## (-111) surface of monoclinic HfO2, hydroxylated with 2.3 terminal and 2.3 bridging OH groups per nm², after exchange of OH for Cl at 0.8 per nm², recoil ejection of Hf from the surface, kick along the outward normal to the Hf atom, which has 6 Hf-O and 1 Hf-Cl bonds to the surface and lies 1.91 Å below the highest atom, 1.31 nm² cell at 0 K, one trajectory after a recoil of 23.75 eV, the departing fragment being the kicked atoms with any ligands that hung on them, less any that have broken away
r2SCAN molecular dynamics results
restoring (binding) force on the ejecting fragment at 126.85 fs: 1.39 eV/Å
restoring (binding) force on the ejecting fragment at 176.4 fs: -3.01 eV/Å
restoring (binding) force on the ejecting fragment at 207.65 fs: -2.79 eV/Å

## HF-modified a-InGaZnO4 (7.7 HF per nm² added to the bare surface), recoil ejection of InF from the surface, 8.361 eV kick of the InF group as a whole away from the surface along its normal, attached through 3 In-O and 2 In-F bonds, In 1.80 Å below the topmost atom, 1.16 nm² cell at 0 K, one trajectory, fragment = kicked atoms with any co-departing ligands, minus dropped ones
r2SCAN molecular dynamics results
remark: may be off, as the trajectory didn't conserve energy well; a learned potential made the glass
restoring (binding) force on the ejecting fragment at 14.8 fs: 3.61 eV/Å
restoring (binding) force on the ejecting fragment at 32.8 fs: 4.82 eV/Å
restoring (binding) force on the ejecting fragment at 53.8 fs: 4.53 eV/Å
restoring (binding) force on the ejecting fragment at 83.8 fs: 1.20 eV/Å
restoring (binding) force on the ejecting fragment at 122.8 fs: 2.17 eV/Å
restoring (binding) force on the ejecting fragment at 181.3 fs: 0.75 eV/Å